Calculated properties

With r2SCAN ΔSCF on r2SCAN+rVV10 geometries, we obtain for a surface Si atom (bonded to 3 Si, and to Cl of the adsorbate; 0.4 Å below the adsorbate-free surface's top heavy atom; one of 3 alike) beside reacted GaCl3 (split into Ga (on Si) and 3 × Cl (on Si)) on bare (100)-oriented silicon surface with asymmetric dimers in a primitive (2×2) pattern (coverage 0.85 per nm²) (remark: its lab check passed, but had no case like this; other products may be lower) a Si 2p3/2 binding energy (referenced to the vacuum level of the adsorbate-free surface, calibrated to one measured line) of 105.13 eV, a Si 2p3/2 core-level shift with respect to the substrate line of 0.88 eV, a ΔBE_initial(Si 2p3/2) vs. substrate peak of 0.71 eV and a final-state contribution to the Si 2p3/2 core-level shift relative to the substrate peak of 0.17 eV.
Calculations on a Si atom (in C2H7O2Si; bonded to O and 2 C, and to O of the surface) of the adsorbed product of the step O-SiMe2(NMe2)* + H2O2 → O-SiMe2(OOH)* + HNMe2 (earlier: SiMe2(NMe2)2 binds at O-H and loses NMe2 as HNMe2) on α-cristobalite SiO2(101) with 4.9 single silanols per nm² (coverage 0.61 per nm²) with r2SCAN ΔSCF on r2SCAN+rVV10 geometries (remark: its lab check passed, but had no case like this; the product may have lower forms) yield a Si 2p3/2 binding energy (referenced to the vacuum level of the adsorbate-free surface, calibrated to one measured line) of 107.26 eV, a Si 2p3/2 core-level shift with respect to the substrate line of -1.39 eV, a ΔBE_initial(Si 2p3/2) vs. substrate peak of -1.27 eV and a final-state contribution to the Si 2p3/2 core-level shift relative to the substrate peak of -0.12 eV.
With PBEsol ΔSCF on r2SCAN+rVV10 geometries, we obtain for a Si atom (in Cl4Si2; bonded to 2 Cl and Si, and to O of the surface) of reacted Si2Cl6 (split into Cl4Si2 (on O and Ru) and 2 × Cl (on Ru)) on Ru(0001) surface with a 1/4 ML p(2×2) oxygen adlayer in hcp hollow sites (coverage 0.99 per nm²) (remark: its lab check passed, but had no case like this; other products may be lower) a Si 2p3/2 binding energy (referenced to the Fermi level, calibrated to one measured line) of 101.33 eV.
Calculations on a surface Si atom (bonded to 3 Co and Si, and to N of the adsorbate; 0.1 Å above the adsorbate-free surface's top heavy atom) beside reacted SiH2(NEt2)2 (split into C8H21N2Si (on Co and Si) and H (on Co)) on bare CoSi2(111), ending in a Si-Co-Si trilayer (coverage 0.91 per nm²) with RPBE ΔSCF on r2SCAN+rVV10 geometries (remark: its lab check passed, but had no case like this; other products may be lower) yield a Si 2p3/2 binding energy (referenced to the Fermi level, calibrated to one measured line) of 99.57 eV and a Si 2p3/2 core-level shift with respect to the substrate line of 0.07 eV.
Calculations on a surface Si atom (bonded to 4 Ti and 3 Si, and to Si of the adsorbate; level with the adsorbate-free surface's top heavy atom) beside reacted SiH2(NHtBu)2 (split into C8H21N2Si (on Si and Ti) and H (on Si)) on clean (001) face of TiSi₂ in the C54 structure (coverage 0.64 per nm²) with RPBE ΔSCF on r2SCAN+rVV10 geometries (remark: its lab check passed, but had no case like this; the thin slab distorts; the surface is metastable, as it has a lower form; other products may be lower) yield a Si 2p3/2 binding energy (referenced to the Fermi level, calibrated to one measured line) of 99.30 eV and a Si 2p3/2 core-level shift with respect to the substrate line of 0.22 eV.
Calculations on a Si atom (bonded to 3 H and N, and to N of the surface) of intact adsorbed trisilylamine on bare TiN(100) (coverage 0.86 per nm²) with RPBE ΔSCF on r2SCAN+rVV10 geometries (remark: its lab check passed, but had no case like this; at best metastable, as a reacted form is lower) yield a Si 2p3/2 binding energy (referenced to the Fermi level, calibrated to one measured line) of 101.70 eV.
With r2SCAN ΔSCF on r2SCAN+rVV10 geometries, we obtain for a Si atom (in C6H19N3Si; bonded to 3 N, and to O of the surface) of reacted SiH(NMe2)3 (rearranged) on Ir(111) with one fcc-bound O atom per four top-layer Ir atoms (2×2 periodicity) (coverage 0.98 per nm²) (remark: its lab check passed, but had no case like this; other products may be lower; the hole is probably overscreened in this small cell) a Si 2p3/2 binding energy (referenced to the Fermi level, calibrated to one measured line) of 101.96 eV.
Calculations on a Si atom (in F3Si; bonded to 3 F, and to O of the surface) of reacted SiF4 (split into F3Si (on O) and F (on Mo)) on O-covered Mo(110) (0.50 ML, threefold sites, 2×1) (coverage 0.89 per nm²) with RPBE ΔSCF on r2SCAN+rVV10 geometries (remark: its lab check passed, but had no case like this; other products may be lower) yield a Si 2p3/2 binding energy (referenced to the Fermi level, calibrated to one measured line) of 103.92 eV.
With PBEsol ΔSCF on r2SCAN+rVV10 geometries, we obtain for a surface Si atom (bonded to 4 Ni and Si, and to C of the adsorbate; 0.2 Å above the adsorbate-free surface's top heavy atom) beside reacted AlMeCl2 (split into AlCl2 (on Ni and Si) and CH3 (on Si)) on bare Pnma-NiSi(010) (shortest cell edge along b) (coverage 0.89 per nm²) (remark: its lab check passed, but had no case like this; the thin slab distorts; the surface is metastable, as it has a lower form; other products may be lower) a Si 2p3/2 binding energy (referenced to the Fermi level, calibrated to one measured line) of 99.37 eV and a Si 2p3/2 core-level shift with respect to the substrate line of -0.40 eV.
With r2SCAN ΔSCF on r2SCAN+rVV10 geometries, we obtain for a Si atom (bonded to H and N, and to 2 Ni of the surface) of intact adsorbed SiH3(NMe2) on clean (110)-oriented NiAl surface (coverage 1.08 per nm²) (remark: its lab check passed, but had no case like this) a Si 2p3/2 binding energy (referenced to the Fermi level, calibrated to one measured line) of 100.69 eV.
Calculations on a Si atom (in C3H9Si; bonded to 3 C, and to O of the surface) of the adsorbed product of the step O-H* + SiMe3(NMe2) → O-SiMe3* + HNMe2 on hydroxylated bixbyite In2O3(111), with 3.4 bridging OH per nm² (coverage 0.56 per nm²) with HSE06 ΔSCF on r2SCAN+rVV10 geometries (remark: its lab check passed, but had no case like this; the product may have lower forms) yield a Si 2p3/2 binding energy (referenced to the vacuum level of the adsorbate-free surface, calibrated to one measured line) of 104.90 eV.
Calculations on a surface Si atom (bonded to 3 N, and to O of the adsorbate; 1.4 Å below the adsorbate-free surface's top heavy atom) beside reacted atomic O (turned into H2NO (with NH2 from the slab, on Si)) on β-Si3N4(0001) with 6.0 NH2 and 6.0 NH per nm² (coverage 0.67 per nm²) with PBEsol ΔSCF on r2SCAN+rVV10 geometries (remark: its lab check passed, but had no case like this; other products may be lower) yield a Si 2p3/2 binding energy (referenced to the vacuum level of the adsorbate-free surface, calibrated to one measured line) of 104.92 eV and a Si 2p3/2 core-level shift with respect to the substrate line of 0.37 eV.